Relaxed structures from a DFT study of an O vacancy near the interface of orthorhombic Hf0.5Zr0.5O2(100) on amorphous Al2O3

They can include metastable forms and reference structures, such as a clean host or a free molecule. Learned potentials proposed many of the starting structures, and made any amorphous part.

A periodic cell (Al108Hf50O361Zr50, charge +1, net moment 1 μB), relaxed in HSE06:
569
Lattice="11.3553 11.343 0 -11.2586 11.343 0 0 0 24.4208" pbc="T T T"
O -4.142 15.304 0.04
O 7.174 15.305 0.043
O -7.685 8.177 0.122
O 3.618 8.178 0.114
O -3.77 8.684 0.111
O 7.537 8.672 0.107
O -6.816 10.782 0.104
O 4.484 10.785 0.093
O -5.053 12.943 0.076
O 6.26 12.942 0.092
O 1.399 3.381 0.191
O -2.669 6.105 0.172
O 1.43 14.74 0.164
O -6.552 15.835 0.232
O 4.763 15.84 0.236
O -2.627 17.447 0.169
O -1.223 10.072 0.389
O 10.078 10.067 0.398
O -0.162 6.453 0.523
O -9.494 10.983 0.526
O 1.812 10.993 0.518
O -2.259 13.532 0.505
O 9.054 13.531 0.511
O -0.117 17.802 0.516
Zr -4.863 11.107 0.904
Zr 6.416 11.11 0.937
Zr 4.154 6.391 1.044
Zr -2.428 4.244 1.146
Zr -9.329 12.964 1.149
Zr 1.964 12.987 1.126
Zr -2.382 15.59 1.141
Zr 4.202 17.726 1.056
Zr -0.203 8.315 1.222
Zr -0.151 19.651 1.234
Hf 1.076 5.064 1.415
Hf 1.132 16.411 1.414
Hf -3.739 7.214 1.505
Hf -8.062 9.73 1.459
Hf 3.25 9.739 1.456
Hf -1.377 11.96 1.547
Hf -5.707 14.388 1.458
Hf 5.593 14.384 1.463
Hf -3.702 18.551 1.501
Hf 9.923 11.955 1.552
O 3.829 13.177 1.803
O -7.465 13.165 1.859
O -3.139 10.954 1.955
O 8.155 10.964 1.966
O -0.641 4.045 2.087
O 1.535 8.62 2.071
O -0.608 15.414 2.086
O 1.587 19.975 2.088
O -5.37 6.203 2.247
O 5.925 6.175 2.233
O -1.85 7.931 2.423
O -1.811 19.271 2.416
O 0.42 1.144 2.494
O 2.805 5.651 2.526
O -6.217 10.239 2.474
O 5.088 10.221 2.462
O 0.47 12.496 2.489
O 2.85 17 2.521
O -3.953 14.766 2.558
O 7.361 14.759 2.559
O -7.448 8.019 2.742
O 3.853 8.01 2.73
O -5.164 12.553 2.669
O 6.102 12.567 2.706
O 1.657 3.383 2.822
O -2.923 5.666 2.8
O 1.678 14.757 2.785
O -2.892 17.016 2.796
O -0.748 10.3 2.874
O -0.703 21.641 2.889
O 0.394 6.419 3.098
O 7.097 8.546 3.098
O -4.2 8.56 3.097
O -8.644 11.004 3.11
O 2.65 10.953 3.116
O 0.432 17.786 3.091
O -1.856 13.128 3.208
O 9.456 13.125 3.22
O -6.377 15.272 3.223
O 4.937 15.306 3.211
Zr -2.505 9.665 3.707
Zr 8.79 9.653 3.701
Zr -6.828 11.918 3.67
Zr 4.395 11.982 3.722
Zr -0.153 2.879 3.779
Zr 2.104 7.465 3.785
Zr -0.104 14.246 3.776
Zr 2.165 18.78 3.793
Zr -4.701 5.125 3.857
Zr -4.663 16.477 3.862
Hf 3.077 4.186 4.087
Hf -1.406 6.371 4.082
Hf -5.959 8.62 4.097
Hf 5.326 8.654 4.083
Hf -10.495 10.908 4.107
Hf 0.805 10.913 4.1
Hf -3.684 13.199 4.068
Hf 7.61 13.183 4.075
Hf 3.129 15.433 4.112
Hf -1.371 17.715 4.072
O -3.59 11.134 4.624
O 7.746 11.119 4.64
O 3.244 13.372 4.629
O -1.219 4.346 4.695
O -5.831 6.612 4.719
O 5.437 6.61 4.698
O 0.956 8.88 4.656
O -1.236 15.69 4.672
O 1.043 20.233 4.674
O 0.163 1.294 5.147
O 2.401 5.857 5.122
O -2.077 8.103 5.086
O -6.592 10.37 5.1
O 4.698 10.396 5.114
O 0.201 12.637 5.126
O 2.474 17.173 5.121
O -2.03 19.452 5.085
O -4.315 14.88 5.181
O 7 14.878 5.181
O -5.516 12.656 5.318
O 1.477 3.488 5.423
O -3.183 5.82 5.38
O -7.731 8.114 5.394
O 3.565 8.132 5.383
O -0.931 10.376 5.44
O 5.867 12.641 5.376
O 1.374 14.896 5.408
O -3.157 17.177 5.378
O -0.848 21.717 5.462
O -0.161 6.582 5.816
O -4.655 8.867 5.802
O 6.631 8.86 5.793
O -9.142 11.149 5.796
O 2.1 11.102 5.83
O -2.419 13.376 5.822
O 8.897 13.377 5.826
O -6.92 15.64 5.808
O 4.406 15.645 5.84
O -0.109 17.931 5.801
Zr -2.553 4.079 6.42
Zr 4.229 6.374 6.413
Zr -0.298 8.639 6.406
Zr -4.798 10.906 6.377
Zr 6.503 10.898 6.39
Zr 2.005 13.136 6.408
Zr -2.507 15.432 6.416
Zr 4.285 17.7 6.417
Zr -0.246 19.975 6.415
Zr -9.366 13.102 6.516
Hf 0.962 5.13 6.724
Hf -3.532 7.418 6.715
Hf -8.042 9.698 6.735
Hf 3.255 9.703 6.745
Hf 9.994 11.948 6.736
Hf -1.279 11.964 6.726
Hf -5.768 14.233 6.729
Hf 5.546 14.217 6.748
Hf 1.016 16.491 6.723
Hf -3.491 18.768 6.713
O 6.077 6.266 7.248
O -7.486 13.087 7.24
O -0.71 3.964 7.297
O -5.217 6.27 7.261
O 1.532 8.602 7.304
O -3.001 10.837 7.31
O 8.305 10.824 7.321
O 3.833 13.07 7.307
O -0.675 15.343 7.306
O 1.586 19.972 7.316
O 2.73 5.654 7.698
O 0.507 12.462 7.729
O 2.782 17.02 7.706
O 0.425 1.095 7.754
O -1.775 7.956 7.764
O -6.263 10.216 7.777
O 5.048 10.205 7.794
O -3.996 14.763 7.753
O 7.313 14.761 7.758
O -1.733 19.296 7.761
O -2.843 5.669 7.988
O -7.407 7.965 8.007
O 3.894 7.953 8.002
O -0.667 10.213 8.034
O -5.127 12.508 8.012
O 6.19 12.498 8.045
O -2.81 17.02 7.986
O 1.591 3.38 8.092
O 1.663 14.742 8.057
O -0.627 21.542 8.058
O 0.388 6.284 8.44
O -4.13 8.522 8.447
O 7.169 8.517 8.448
O 0.437 17.656 8.443
O 2.694 10.819 8.498
O -8.625 10.858 8.47
O -1.85 13.125 8.476
O 9.445 13.122 8.486
O -6.36 15.331 8.47
O 4.957 15.335 8.488
Zr -4.669 5.159 9.015
Zr 2.12 7.381 9.008
Zr -6.863 11.922 9.042
Zr -0.142 14.209 9.05
Zr -4.627 16.502 9.01
Zr 2.18 18.724 9.014
Zr -0.219 2.865 9.085
Zr -2.461 9.717 9.083
Zr 8.839 9.704 9.099
Zr 4.44 11.923 9.053
Hf -10.481 10.796 9.317
Hf 0.829 10.816 9.299
Hf 3.108 4.005 9.375
Hf -1.413 6.4 9.359
Hf -5.91 8.569 9.407
Hf 5.389 8.573 9.408
Hf -3.648 13.196 9.412
Hf 7.653 13.193 9.432
Hf 3.159 15.342 9.374
Hf -1.366 17.731 9.354
O -5.917 6.536 9.83
O 5.384 6.534 9.825
O 0.943 8.809 9.919
O -8.053 13.308 9.927
O 3.257 13.31 9.949
O 1.004 20.149 9.937
O -1.225 4.377 10.003
O -3.588 11.176 9.968
O 7.73 11.176 9.988
O -1.176 15.711 9.995
O 2.458 5.736 10.237
O 2.513 17.076 10.239
O 0.207 1.187 10.303
O 0.256 12.539 10.295
O -4.223 14.936 10.335
O 7.089 14.939 10.346
O -1.999 8.124 10.416
O -1.947 19.454 10.418
O -3.228 5.891 10.546
O -6.555 10.338 10.489
O 4.753 10.333 10.509
O -3.185 17.228 10.543
O -0.99 10.438 10.632
O 10.319 10.426 10.648
O 1.317 3.479 10.74
O -7.765 8.06 10.666
O 3.534 8.061 10.662
O -5.514 12.694 10.711
O 5.797 12.692 10.727
O 1.366 14.824 10.723
O -4.515 8.903 11.001
O 6.8 8.902 10.996
O -0.176 6.617 11.173
O -9.183 10.925 11.187
O 2.116 10.925 11.191
O -2.364 13.368 11.155
O 8.96 13.375 11.162
O -6.891 15.579 11.22
O 4.421 15.578 11.232
O -0.126 17.954 11.177
Zr -9.382 12.901 11.532
Zr 1.922 12.9 11.534
Zr 4.104 6.28 11.637
Zr 4.156 17.62 11.642
Zr -2.684 4.165 11.662
Zr -0.242 8.762 11.652
Zr -4.79 10.863 11.699
Zr 6.516 10.859 11.71
Zr -2.633 15.503 11.652
Zr -0.192 20.094 11.663
Hf 0.799 5.058 11.901
Hf 0.851 16.397 11.895
Hf -3.427 7.422 11.964
Hf -3.38 18.759 11.964
Hf -7.915 9.536 12.12
Hf 3.39 9.538 12.119
Hf -1.253 11.96 12.178
Hf 10.057 11.954 12.188
Hf -5.935 14.074 12.227
Hf 5.369 14.073 12.24
O -5.4 6.848 12.338
O 5.902 6.852 12.334
O -0.858 4.129 12.66
O 2.357 5.933 12.729
O -2.868 10.687 12.708
O 8.44 10.685 12.719
O -0.809 15.472 12.654
O 2.405 17.276 12.731
O 1.506 8.541 12.79
O -7.848 13.325 12.763
O 3.455 13.325 12.77
O 1.559 19.882 12.793
O 0.388 1.645 12.929
O 0.43 12.992 12.927
O -4.161 14.725 12.958
O 7.15 14.722 12.967
O -2.995 5.712 13.1
O -1.626 8.091 13.127
O -0.187 10.36 13.111
O -2.948 17.051 13.095
O -1.58 19.43 13.132
O -0.134 21.699 13.118
O -6.101 9.796 13.169
O 5.207 9.789 13.175
O -5.157 12.256 13.21
O 6.15 12.252 13.222
O -7.488 7.708 13.433
O 3.815 7.71 13.43
O -3.916 8.262 13.829
O 7.39 8.256 13.831
O -1.878 1.975 13.909
Al -0.34 2.985 13.949
O 1.363 3.88 13.912
Al -5.676 7.805 13.89
Al 5.626 7.809 13.889
O -8.433 10.441 13.904
O 2.873 10.441 13.903
O -1.836 13.325 13.901
Al -0.297 14.332 13.945
O 1.41 15.224 13.91
Al 2.11 7.165 14.051
Al -2.632 9.514 14.082
Al 8.672 9.508 14.088
O -6.852 15.149 14.133
O 4.457 15.147 14.138
Al 2.161 18.507 14.053
Al 2.884 2.907 14.192
Al 1.2 9.918 14.198
Al 2.93 14.253 14.194
Al 1.252 21.261 14.204
Al -3.345 14.077 14.362
Al 7.969 14.073 14.368
O 0.312 6.378 14.464
O 0.363 17.723 14.469
Al -1.125 7.365 14.74
Al -3.579 17.096 14.745
Al -1.076 18.706 14.745
Al -3.623 5.748 14.75
O -5.377 6.086 14.79
O 5.925 6.088 14.786
Al -4.859 11.675 14.842
Al 6.45 11.674 14.852
Al -7.094 9.947 15.015
Al 4.212 9.947 15.015
Al 4.471 5.18 15.2
Al 4.523 16.522 15.203
O 1.584 8.429 15.291
O -3.525 10.557 15.267
O 7.779 10.55 15.274
O 1.636 19.772 15.293
O -3.212 4.146 15.417
Al 0.965 4.971 15.406
O 2.754 5.821 15.353
O -1.269 9.062 15.399
O -3.173 15.492 15.412
Al 1.011 16.314 15.406
O 2.806 17.161 15.355
O -1.221 20.403 15.404
O -6.029 8.53 15.488
O 5.274 8.529 15.49
O -4.263 13.158 15.496
O 7.051 13.156 15.503
O -0.502 3.876 15.589
O -10.528 10.977 15.646
O 0.779 10.978 15.641
O -8.922 13.445 15.552
O 2.386 13.452 15.557
O -0.459 15.224 15.584
O -2.382 6.608 15.733
O -2.336 17.949 15.733
O -6.241 11.32 15.807
O 5.063 11.32 15.81
O -8.066 9.934 16.533
O 3.24 9.932 16.534
Al -9.598 12.246 16.517
Al 1.714 12.244 16.512
Al -0.288 9.967 16.591
Al -0.241 21.31 16.595
Al -1.935 3.994 16.659
Al -1.895 15.346 16.65
O 4.444 4.898 16.952
Al -5.18 8.152 16.995
Al 6.123 8.152 16.997
Al 2.208 8.637 16.953
Al -3.092 10.31 16.963
Al 8.214 10.307 16.969
O 4.496 16.243 16.955
Al 2.257 19.983 16.956
O 1.164 5.234 17.226
Al -3.931 13.338 17.192
Al 7.38 13.337 17.199
O 1.212 16.578 17.225
O -2.224 2.333 17.279
O -3.445 8.634 17.328
O 7.859 8.632 17.332
O -2.179 13.681 17.262
O -4.653 6.465 17.426
O -1.489 10.911 17.445
O 9.817 10.907 17.45
O -4.61 17.808 17.424
Al 2.919 5.66 17.486
Al -6.965 11 17.496
Al 4.342 10.998 17.499
Al 2.967 17.005 17.482
Al -2.747 6.883 17.674
Al -2.704 18.227 17.678
O 0.475 1.384 17.761
O 3.085 7.38 17.778
O 0.714 9.166 17.813
O -3.946 11.647 17.765
O 7.358 11.645 17.767
O 0.527 12.731 17.752
O 3.133 18.724 17.778
O 0.763 20.509 17.816
O -5.96 9.417 17.925
O 5.347 9.419 17.93
O -8.467 11.978 17.861
O 2.84 11.975 17.859
O -4.812 14.571 17.904
O 6.498 14.573 17.906
Al -5.319 16.209 17.907
Al 5.99 16.21 17.911
O -2.319 5.082 17.991
O -2.28 16.425 17.988
Al -1.191 1.208 18.204
Al -1.14 12.561 18.178
O -0.979 7.149 18.268
O -0.932 18.492 18.268
Al 0.212 5.848 18.603
Al 0.261 17.193 18.602
O -6.199 11.635 19.007
O 5.108 11.641 19.007
Al -9.615 12.422 19.184
Al 1.69 12.421 19.178
O 3.099 5.34 19.307
Al 0.044 8.335 19.312
O 3.147 16.684 19.303
Al 0.091 19.678 19.314
O 1.211 6.995 19.495
Al -4.37 11.443 19.475
Al 6.937 11.448 19.478
O 1.258 18.339 19.497
Al -6.317 9.218 19.608
Al 4.993 9.22 19.614
O -3.329 6.808 19.728
O -5.404 16.291 19.672
O 5.904 16.291 19.676
O -3.281 18.152 19.725
O -1.128 2.096 19.779
O 1.664 2.834 19.761
O -0.462 4.721 19.778
Al 3.052 7.242 19.764
O -8.092 9.198 19.844
O 3.217 9.198 19.845
O -1.089 13.43 19.762
O 1.709 14.175 19.755
O -0.418 16.061 19.768
Al 3.099 18.584 19.764
O -6.322 7.48 19.873
O 4.985 7.481 19.874
Al -2.271 5.134 19.959
O -10.78 11.184 19.995
O 0.525 11.182 19.989
Al -2.226 16.476 19.955
O -1.473 8.9 20.147
O -2.525 11.494 20.078
O 8.796 11.504 20.062
O -1.425 20.245 20.147
Al 3.084 15.22 20.247
O -3.193 3.696 20.321
Al 3.038 3.877 20.253
Al -5.004 6.465 20.349
Al 6.303 6.465 20.347
O -6.821 14.176 20.328
O 4.485 14.178 20.329
O -3.145 15.035 20.316
Al 0.068 3.186 20.42
O -4.905 10.008 20.358
O 6.401 10.017 20.365
Al -6.815 12.421 20.446
Al 4.486 12.423 20.446
O -4.473 12.975 20.366
O 6.84 12.976 20.372
Al 0.108 14.523 20.404
O -8.495 11.882 20.519
O 2.808 11.882 20.513
Al -4.996 14.725 20.456
Al 6.312 14.726 20.463
Al -2.681 13.303 20.642
Al 8.631 13.309 20.648
Al -1.07 10.593 20.667
Al 10.24 10.591 20.673
Al -9.253 10.237 20.756
Al 2.051 10.237 20.751
O 0.826 8.934 20.978
O 0.873 20.28 20.984
Al -2.403 7.695 21.144
Al -2.353 19.039 21.145
O -1.985 5.992 21.569
O -1.938 17.334 21.564
O 3.036 7.167 21.815
O 3.086 18.512 21.815
O 2.5 4.285 21.95
O 2.543 15.633 21.939
O -3.559 8.715 22.044
O 7.745 8.714 22.041
O -6.255 11.638 21.97
O 5.044 11.646 21.971
O 0.205 2.748 22.134
O -4.886 6.266 22.087
Al -4.985 10.29 22.104
Al 6.313 10.3 22.114
O 0.239 14.092 22.117
O -4.839 17.608 22.085
O -5.049 14.883 22.273
O 6.26 14.88 22.281
Al 0.271 8.111 22.414
O -8.52 10.091 22.428
O 2.78 10.094 22.422
O -1.015 10.555 22.421
O 10.286 10.556 22.427
O -2.542 13.411 22.413
O 8.77 13.412 22.42
Al 0.318 19.454 22.418
O 0.468 6.353 22.455
O 0.516 17.697 22.453
O -6.006 8.893 22.574
O 5.296 8.894 22.568
Al 2.175 17.242 22.65
Al 2.127 5.898 22.652
Al -7.71 8.547 22.808
Al 3.592 8.552 22.803
Al 1.781 2.969 22.932
O -1.439 7.98 22.911
Al 1.815 14.317 22.911
O -1.393 19.322 22.905
Al -4.708 7.785 23.121
Al 6.595 7.786 23.115
Al -7.614 11.478 23.109
Al 3.68 11.484 23.106
Al -1.245 5.998 23.293
Al -1.199 17.343 23.29
Al -1.129 2.463 23.435
Al -2.451 9.575 23.406
Al 8.844 9.573 23.412
O -3.88 10.865 23.393
O 7.417 10.861 23.405
O -8.524 12.938 23.414
O 2.765 12.944 23.391
Al -1.088 13.81 23.426
Al -4.001 13.857 23.362
Al 7.309 13.852 23.371
Al -5.204 16.334 23.405
Al 6.11 16.335 23.411
O -1.257 4.223 23.79
O 0.813 8.934 23.839
Al 0.245 10.674 23.822
O -1.22 15.568 23.781
O 0.858 20.276 23.846
Al 0.284 22.012 23.828
O -0.167 1.083 24.239
O -0.121 12.433 24.23
O -5.373 6.687 24.346
O 5.923 6.688 24.339
O 2.428 5.824 24.382
O 2.483 17.172 24.377
